Simulation summary

| Crystal | Case | Functional | Remark | Result |
|---|---|---|---|---|
| AlI* → Al* + I* on Al3Sc(111) (Al/Sc termination) | - | harmonic transition-state theory on r2SCAN+rVV10//rev-vdW-DF2 | the same calculation in rev-vdW-DF2 missed its lab check on barriers | lg(k_fwd/s⁻¹) at 200 °C 10.3; lg(k_fwd/s⁻¹) at 300 °C 10.7; lg(k_fwd/s⁻¹) at 400 °C 11.0; common logarithm of the rate constant of the back reaction in s⁻¹ per site, at 300 °C and unit coverages 9.0; log10 of the reactive sticking coefficient at 300 °C 0.0 |
| surface reaction CH3CH(CH3)OH(ads) → CH3CH(CH3)O(ads) + H(ads) on Ru(0001) precovered with 1.9 ethylcyclopentadienyl groups per nm² | 1.59 nm² cell | harmonic transition-state theory on optB88-vdW//rev-vdW-DF2 | the same calculation in rev-vdW-DF2 missed its lab check on clean surfaces' barriers; may be too fast, as any rise to the separated fragments isn't counted | lg(k_fwd/s⁻¹) at 200 °C 9.2; lg(k_fwd/s⁻¹) at 300 °C 9.8; lg(k_fwd/s⁻¹) at 400 °C 10.3 |
| surface reaction Al(CH3CH(CH2)CH3)2(ads) → Al(CH3CH(CH2)CH3)(ads) + CH3CH(CH2)CH3(ads) on CoAl(110) with Al/Co termination | - | harmonic transition-state theory on optB88-vdW//rev-vdW-DF2 | the same calculation in rev-vdW-DF2 missed its lab check on barriers | lg(k_fwd/s⁻¹) at 200 °C 9.0; lg(k_fwd/s⁻¹) at 300 °C 9.7; lg(k_fwd/s⁻¹) at 400 °C 10.2; common logarithm of the rate constant of the back reaction in s⁻¹ per site, at 300 °C and unit coverages 8.0 |
| Langmuir–Hinshelwood step cyclo[C(O)CH2CH2CHCHCH2CH2CH](a) + O(a) → cyclo[C(O)CH2CHCHCHCH2CH2CH](a) + OH(a) over Cu(111) | - | harmonic transition-state theory on rev-vdW-DF2 | this method missed its lab check on barriers | log10(kf/s⁻¹) at 200 °C, per site at unit coverages 8.3; log10(kf/s⁻¹) at 300 °C, per site at unit coverages 9.0; log10(kf/s⁻¹) at 400 °C, per site at unit coverages 9.5; common logarithm of the rate constant of the back reaction in s⁻¹ per site, at 300 °C and unit coverages 7.0 |
| CH2CHCHCH2* + O* → CH2CHCCH2* + OH* step on the (111) surface of Rh | - | harmonic transition-state theory on optB88-vdW//rev-vdW-DF2 | the same calculation in rev-vdW-DF2 missed its lab check on barriers | log10(kf/s⁻¹) at 200 °C, per site at unit coverages -1.0; log10(kf/s⁻¹) at 300 °C, per site at unit coverages 1.5; log10(kf/s⁻¹) at 400 °C, per site at unit coverages 3.2; common logarithm of the rate constant of the back reaction in s⁻¹ per site, at 300 °C and unit coverages 3.5 |
| elementary step cyclo[CH(SiCl3)CHCHCHCH]* → cyclo[CH(SiCl2)CHCHCHCH]* + Cl* over Si-terminated RhSi(011) (MnP structure, lattice parameters b < a < c) | - | harmonic transition-state theory on RPBE//rev-vdW-DF2 | - | lg(k_fwd/s⁻¹) at 200 °C -0.8; lg(k_fwd/s⁻¹) at 300 °C 1.8; lg(k_fwd/s⁻¹) at 400 °C 3.5; common logarithm of the rate constant of the back reaction in s⁻¹ per site, at 300 °C and unit coverages -5.8; log10 of the reactive sticking coefficient at 300 °C -14.0 |
| the reaction BHCl* → BH* + Cl* on W(110) | - | harmonic transition-state theory on r2SCAN+rVV10//rev-vdW-DF2 | the same calculation in rev-vdW-DF2 missed its lab check on barriers | lg(k_fwd/s⁻¹) at 200 °C 8.2; lg(k_fwd/s⁻¹) at 300 °C 8.9; lg(k_fwd/s⁻¹) at 400 °C 9.4; common logarithm of the rate constant of the back reaction in s⁻¹ per site, at 300 °C and unit coverages 1.6 |
| the reaction HCO* → CO* + H* on Pt(111) | - | harmonic transition-state theory on rev-vdW-DF2 | this method missed its lab check on barriers | lg(k_fwd/s⁻¹) at 200 °C 10.5; lg(k_fwd/s⁻¹) at 300 °C 10.8; lg(k_fwd/s⁻¹) at 400 °C 11.0; common logarithm of the rate constant of the back reaction in s⁻¹ per site, at 300 °C and unit coverages 1.5 |
| the reaction CH3C(O)2CHC(CH2)O* + O* → CH3C(O)2CHC(CH)O* + OH* on Mo(110) | - | harmonic transition-state theory on rev-vdW-DF2 | this method missed its lab check on barriers | log10(kf/s⁻¹) at 200 °C, per site at unit coverages -2.1; log10(kf/s⁻¹) at 300 °C, per site at unit coverages 0.5; log10(kf/s⁻¹) at 400 °C, per site at unit coverages 2.4; common logarithm of the rate constant of the back reaction in s⁻¹ per site, at 300 °C and unit coverages 7.5 |
| CH3* + O* → CH2* + OH* step on the (111) surface of Ir | - | harmonic transition-state theory on rev-vdW-DF2 | this method missed its lab check on barriers | log10(kf/s⁻¹) at 200 °C, per site at unit coverages -1.0; log10(kf/s⁻¹) at 300 °C, per site at unit coverages 1.3; log10(kf/s⁻¹) at 400 °C, per site at unit coverages 2.9; common logarithm of the rate constant of the back reaction in s⁻¹ per site, at 300 °C and unit coverages 3.5 |
| dissociation of adsorbed CH3CH(CH3)OH into CH3CH(CH3)O* and H* on Al-terminated Al3Ti(110) | - | harmonic transition-state theory on r2SCAN+rVV10//rev-vdW-DF2 | the same calculation in rev-vdW-DF2 missed its lab check on barriers | lg(k_fwd/s⁻¹) at 200 °C 7.4; lg(k_fwd/s⁻¹) at 300 °C 8.4; lg(k_fwd/s⁻¹) at 400 °C 9.0; common logarithm of the rate constant of the back reaction in s⁻¹ per site, at 300 °C and unit coverages 0.3; log10 of the reactive sticking coefficient at 300 °C -0.6 |
| reaction CH2CH(a) → C2H2(a) + H(a) on IrSi(011), Si termination, b < a < c axis convention | - | harmonic transition-state theory on r2SCAN+rVV10//rev-vdW-DF2 | the same calculation in rev-vdW-DF2 missed its lab check on barriers | lg(k_fwd/s⁻¹) at 200 °C 3.5; lg(k_fwd/s⁻¹) at 300 °C 5.2; lg(k_fwd/s⁻¹) at 400 °C 6.4; common logarithm of the rate constant of the back reaction in s⁻¹ per site, at 300 °C and unit coverages 5.1 |
| loss of one H atom from adsorbed SiHCl to the Ni/Si-terminated NiSi(111) surface, leaving SiCl* and H* | - | harmonic transition-state theory on rev-vdW-DF2 | this method missed its lab check on barriers; the saddle is mainly another motion than the bond's breaking | lg(k_fwd/s⁻¹) at 200 °C 9.7; lg(k_fwd/s⁻¹) at 300 °C 10.2; lg(k_fwd/s⁻¹) at 400 °C 10.5; common logarithm of the rate constant of the back reaction in s⁻¹ per site, at 300 °C and unit coverages 3.0 |
| reaction CoCp(CO)2* → Co(cyclo[CCHCHCHCH])(CO)2* + H* on Co(0001) | - | harmonic transition-state theory on rev-vdW-DF2 | this method missed its lab check on barriers; a lower path, on which other bonds change too, may exist | lg(k_fwd/s⁻¹) at 200 °C 6.0; lg(k_fwd/s⁻¹) at 300 °C 7.2; lg(k_fwd/s⁻¹) at 400 °C 8.2; common logarithm of the rate constant of the back reaction in s⁻¹ per site, at 300 °C and unit coverages 4.8; log10 of the reactive sticking coefficient at 300 °C 0.0 |
| formation of cyclo[CH2CH2CH2CH2CH2CH]* and H* from cyclo[CH2CH2CH2CH2CH2CH2]* on the Ni(111) facet | - | harmonic transition-state theory on rev-vdW-DF2 | this method missed its lab check on barriers | lg(k_fwd/s⁻¹) at 200 °C 5.8; lg(k_fwd/s⁻¹) at 300 °C 7.0; lg(k_fwd/s⁻¹) at 400 °C 7.8; common logarithm of the rate constant of the back reaction in s⁻¹ per site, at 300 °C and unit coverages 8.9; log10 of the reactive sticking coefficient at 300 °C -3.1 |
| reaction SiF4(a) → SiF3(a) + F(a) on PtSi(011), Si termination, b < a < c axis convention | - | harmonic transition-state theory on rev-vdW-DF2 | this method missed its lab check on barriers | lg(k_fwd/s⁻¹) at 200 °C 3.1; lg(k_fwd/s⁻¹) at 300 °C 4.6; lg(k_fwd/s⁻¹) at 400 °C 5.6; common logarithm of the rate constant of the back reaction in s⁻¹ per site, at 300 °C and unit coverages -4.6; log10 of the reactive sticking coefficient at 300 °C -8.7 |
| reaction TiBr4* + H* → TiBr3* + HBr* on Si/Ti-terminated C54-TiSi2(131) (axes a < b < c) | - | harmonic transition-state theory on optB88-vdW//rev-vdW-DF2 | the same calculation in rev-vdW-DF2 missed its lab check on barriers; probably too high; only an estimate, as no saddle converged | log10(kf/s⁻¹) at 200 °C, per site at unit coverages 1.3; log10(kf/s⁻¹) at 300 °C, per site at unit coverages 3.7; log10(kf/s⁻¹) at 400 °C, per site at unit coverages 5.4; common logarithm of the rate constant of the back reaction in s⁻¹ per site, at 300 °C and unit coverages 13.1 |
| the reaction CH3CH* → CH3* + CH* on Si-terminated HfSi(210) (axes b < c < a) | - | harmonic transition-state theory on RPBE//rev-vdW-DF2 | - | lg(k_fwd/s⁻¹) at 200 °C -1.2; lg(k_fwd/s⁻¹) at 300 °C 1.5; lg(k_fwd/s⁻¹) at 400 °C 3.4; common logarithm of the rate constant of the back reaction in s⁻¹ per site, at 300 °C and unit coverages 6.1 |
| cyclo[C(CHCH3)CHCHCHCH]* → cyclo[C(CHCH2)CHCHCHCH]* + H* on Al/Ir-terminated IrAl(110) | - | harmonic transition-state theory on optB88-vdW//rev-vdW-DF2 | the same calculation in rev-vdW-DF2 missed its lab check on barriers | lg(k_fwd/s⁻¹) at 200 °C 5.7; lg(k_fwd/s⁻¹) at 300 °C 6.8; lg(k_fwd/s⁻¹) at 400 °C 7.6; common logarithm of the rate constant of the back reaction in s⁻¹ per site, at 300 °C and unit coverages 3.7; log10 of the reactive sticking coefficient at 300 °C 0.0 |
| Ti(CH3)I3* → TiI3* + CH3* on the Al-terminated γ-TiAl (110) surface | - | harmonic transition-state theory on rev-vdW-DF2 | this method missed its lab check on barriers | lg(k_fwd/s⁻¹) at 200 °C 8.4; lg(k_fwd/s⁻¹) at 300 °C 9.4; lg(k_fwd/s⁻¹) at 400 °C 10.0; common logarithm of the rate constant of the back reaction in s⁻¹ per site, at 300 °C and unit coverages 9.2 |
| reaction Ti(CH3CH(CH3)OH)(CH3CH(CH3)O)3(NH)* → Ti(CH3CH(CH3)O)3(NH)* + CH3CH(CH3)OH* on N/Ti-terminated TiN(100) | - | harmonic transition-state theory on RPBE//rev-vdW-DF2 | - | lg(k_fwd/s⁻¹) at 200 °C 11.7; lg(k_fwd/s⁻¹) at 300 °C 12.0; lg(k_fwd/s⁻¹) at 400 °C 12.2; common logarithm of the rate constant of the back reaction in s⁻¹ per site, at 300 °C and unit coverages 8.8 |
| reaction MoH(Cp)* → MoH* + (Cp)* on Si-terminated tetragonal MoSi2(112) | - | harmonic transition-state theory on rev-vdW-DF2 | this method missed its lab check on barriers; no saddle, and the path may rise further | lg(k_fwd/s⁻¹) at 200 °C -5.1; lg(k_fwd/s⁻¹) at 300 °C -1.9; lg(k_fwd/s⁻¹) at 400 °C 0.3 |
| CH2CH* → C2H2* + H* on the Mo/N-terminated β-Mo2N(001) surface | - | harmonic transition-state theory on r2SCAN+rVV10//rev-vdW-DF2 | the same calculation in rev-vdW-DF2 missed its lab check on barriers | lg(k_fwd/s⁻¹) at 200 °C 9.6; lg(k_fwd/s⁻¹) at 300 °C 10.2; lg(k_fwd/s⁻¹) at 400 °C 10.7; common logarithm of the rate constant of the back reaction in s⁻¹ per site, at 300 °C and unit coverages 9.1 |
| the reaction CH3I* → CH3* + I* on N-terminated ε-TaN(10-11) | - | harmonic transition-state theory on rev-vdW-DF2 | this method missed its lab check on barriers | lg(k_fwd/s⁻¹) at 200 °C 7.9; lg(k_fwd/s⁻¹) at 300 °C 8.7; lg(k_fwd/s⁻¹) at 400 °C 9.3; common logarithm of the rate constant of the back reaction in s⁻¹ per site, at 300 °C and unit coverages -10.2; log10 of the reactive sticking coefficient at 300 °C 0.0 |
| dissociation of adsorbed CH3CHCHC into CH2CHCHC* and H* on Si-terminated CoSi2(111) | - | harmonic transition-state theory on RPBE//rev-vdW-DF2 | - | lg(k_fwd/s⁻¹) at 200 °C 2.0; lg(k_fwd/s⁻¹) at 300 °C 4.0; lg(k_fwd/s⁻¹) at 400 °C 5.4; common logarithm of the rate constant of the back reaction in s⁻¹ per site, at 300 °C and unit coverages 6.3 |
| loss of one Cl atom from adsorbed NiCl2 to the Al/Ni-terminated NiAl(110) surface, leaving NiCl* and Cl* | - | harmonic transition-state theory on r2SCAN+rVV10//rev-vdW-DF2 | the same calculation in rev-vdW-DF2 missed its lab check on barriers | lg(k_fwd/s⁻¹) at 200 °C 10.1; lg(k_fwd/s⁻¹) at 300 °C 10.4; lg(k_fwd/s⁻¹) at 400 °C 10.7; common logarithm of the rate constant of the back reaction in s⁻¹ per site, at 300 °C and unit coverages 11.5; log10 of the reactive sticking coefficient at 300 °C 0.0 |
| loss of one H atom from adsorbed CH3CH2CH2CH3 to the Co/Si-terminated CoSi(100) surface, leaving CH3CH2CH2CH2* and H* | - | harmonic transition-state theory on r2SCAN+rVV10//rev-vdW-DF2 | the same calculation in rev-vdW-DF2 missed its lab check on barriers; the barrier may be too low, as DFT didn't follow the whole path; the slab's lower magnetic state isn't used | lg(k_fwd/s⁻¹) at 200 °C 5.1; lg(k_fwd/s⁻¹) at 300 °C 6.3; lg(k_fwd/s⁻¹) at 400 °C 7.2; common logarithm of the rate constant of the back reaction in s⁻¹ per site, at 300 °C and unit coverages 6.2; log10 of the reactive sticking coefficient at 300 °C -4.1 |
| CH3N(CH2)CHC(CH2)O* → CH3NCHC(CH2)O* + CH2* on Ni-terminated δ-Ni2Si(100) (b < a < c) | - | harmonic transition-state theory on r2SCAN+rVV10//rev-vdW-DF2 | the same calculation in rev-vdW-DF2 missed its lab check on barriers | lg(k_fwd/s⁻¹) at 200 °C 2.0; lg(k_fwd/s⁻¹) at 300 °C 4.0; lg(k_fwd/s⁻¹) at 400 °C 5.4; common logarithm of the rate constant of the back reaction in s⁻¹ per site, at 300 °C and unit coverages 0.8 |